Within HSE06, Mg on Al's site next to a vacancy of Al in wurtzite AlN (P63mc) (charge -1, spin 3/2, about Cs symmetry, nucleus: N with 3 Al at 1.84 Å, 3.23 Å from the atom with the most spin) is found to have a ¹⁴N HFC principal value Aii (lowest in magnitude) of 3.88 MHz, an intermediate-magnitude principal value of the ¹⁴N hyperfine tensor of 3.98 MHz, a largest-magnitude principal value of the ¹⁴N hyperfine tensor of 20.3 MHz and a core spin-polarisation contribution to the ¹⁴N Fermi contact term of -5.69 MHz.